Task: estimate the r²SCAN result for cubic Ni1 Pb1 Zr1(110) surface [F-43m] (no spin).
Answer: surface energy 1.79 J/m2

Q: What does r2SCAN+rVV10 give for β-SnSe(010) surface [Cmcm]?
A: The surface energy is 0.26 J/m2.

Task: estimate the r²SCAN result for cubic I1 Na3 O1(210) surface [Pm-3m].
Answer: surface energy 0.52 J/m2

Task: estimate the r²SCAN result for tetragonal Ga1 Ni1 Ta4(102) surface [P4/mcc] (no spin).
Answer: surface energy 2.94 J/m2

Q: What does r²SCAN give for tetragonal Ba1 F4 K2(112) surface [I4_1/amd]?
A: The surface energy is 0.40 J/m2.

Task: estimate the r²SCAN result for monoclinic Fe1 Sc2 Si2(20-1) surface [C2/m].
Answer: surface energy 1.28 J/m2

Q: What does r²SCAN give for tetragonal As5 Cu6 Sr2(105) surface [I4/mmm]?
A: The surface energy is 0.54 J/m2.

Task: estimate the r²SCAN result for trigonal Ba1 Mg2 Sb2(10-12) surface [P-3m1].
Answer: surface energy 0.57 J/m2

Q: What does r²SCAN give for the (211) surface of half-Heusler LiMgP [F-43m] (remark: perhaps lowered by a distortion)?
A: The surface energy is 0.16 J/m2.

In the lab, TiO2 (rutile, P42/mnm) shows a mean surface energy of 2.2 J/m² (calorimetry).
Q: What does r2SCAN+U+rVV10 give for rutile TiO2(310) surface [P4_2/mnm]?
A: The surface energy is 1.42 J/m2.

Q: What does r²SCAN give for orthorhombic C4 Mg1 Sc3(100) surface [Immm]?
A: The surface energy is 1.64 J/m2.

Q: What does r2SCAN+rVV10 give for monoclinic Ag3 S2 Sb1 Se2(110) surface [C2]?
A: The surface energy is 0.38 J/m2.

Q: What does r2SCAN+rVV10 give for monoclinic Ag1 In1 Te3 Zn1(010) surface [Cm]?
A: The surface energy is 0.39 J/m2.

Q: What does r²SCAN give for tetragonal Ba5 Mn4 O21 Y8(321) surface [I4/m]?
A: The surface energy is 1.17 J/m2.

Q: What does r2SCAN+rVV10 give for antifluorite Li2S(110) surface [Fm-3m]?
A: The surface energy is 0.63 J/m2.

Task: estimate the r²SCAN result for the (10-11) surface of Ti3NbAl2C2 [P3m1].
Answer: surface energy 2.32 J/m2

Task: estimate the r²SCAN result for monoclinic Nb2 O6 Sc1(11-1) surface [P2_1/c].
Answer: surface energy 0.73 J/m2

Q: What does r²SCAN give for the (010) surface of Cu2CdGeTe3Se [Cm]?
A: The surface energy is 0.50 J/m2.

Q: What does r2SCAN+D4 give for monoclinic C1 F4(20-1) surface [C2/c]?
A: The surface energy is 0.07 J/m2.

Task: estimate the r²SCAN result for tetragonal Ba1 La1 Mg1 O6 Ru1(110) surface [I-4] (remark: may be polar).
Answer: surface energy 1.30 J/m2

Q: What does r²SCAN give for the (101) surface of AgGaTe2 [I-42d]?
A: The surface energy is 0.31 J/m2.

Q: What does r²SCAN give for hexagonal K2 Na1 Sb1(10-10) surface [P6_3/mmc]?
A: The surface energy is 0.25 J/m2.

Q: What does r²SCAN give for rhombohedral Au17 Ca2(11-20) surface [R-3m]?
A: The surface energy is 0.85 J/m2.

Q: What does r2SCAN+rVV10 give for orthorhombic Ag2 O4 Se1(011) surface [Fddd]?
A: The surface energy is 0.49 J/m2.